[hybrid DFT (HSE06)] Si2N2O (space group Cmc21), Co on Si's site, charge +1, spin 3, about C1 symmetry: spin population summed over all Co atoms = 3.10 electrons, spin population summed over all N atoms = 2.33 electrons, spin population summed over all O atoms = 0.49 electrons, spin population summed over all Si atoms = 0.08 electrons
[PBEsol on HSE06 geometries] rutile germania (space group P42/mnm), germanium-site cobalt, charge -2, spin 3/2, about D2h symmetry: spin population summed over all Co atoms = 2.55 electrons, spin population summed over all Ge atoms = 0.03 electrons, spin population summed over all O atoms = 0.42 electrons